Task: estimate the binary-encounter-Bethe (BEB) theory on G0W0 levels//ωB97X-D3(BJ) result for gaseous GaMe2(nPr) (name: dimethyl(propyl)gallium) (remark: not checked against measurements).
Answer: electron energy at the peak of the ionization cross section 72 eV

Q: What does HSE06 on r2SCAN geometries give for an O atom (bonded to 3 Ga; 3.16 Å from the defect) at an O vacancy (charge 0; the missing O was bonded to 3 Ga; nearest metals Ga at 1.5 Å, Ga at 1.6 Å, Ga at 2.3 Å, In at 3.5 Å and Ga at 3.7 Å) in a-In-Ga-O (cation ratio In:Ga = 1:5) (remark: such values missed their lab check; a learned potential made the glass)?
A: The quadrupole coupling C_Q of ¹⁷O is 4.70 MHz.